Calculated properties

crystal	system	functional	Si-O distance at the transition state (a bond that the reaction forms) [Å]	O-H distance at the transition state (a bond that the reaction forms) [Å]	scissile O–H bond length in the transition structure [Å]	scissile Si–O bond length in the transition structure [Å]	TS imag. freq. (lower limit) [1/cm]
α-cristobalite SiO2(101) with 4.9 single silanols per nm²	etch step (*O)SiF(CH3)2 + H2O(g) → *OH + SiF(CH3)2(OH)(g) (H2O breaking the last Si-O back bond), 1.63 nm² cell	r2SCAN+rVV10	1.82	1.41	1.06	2.07	281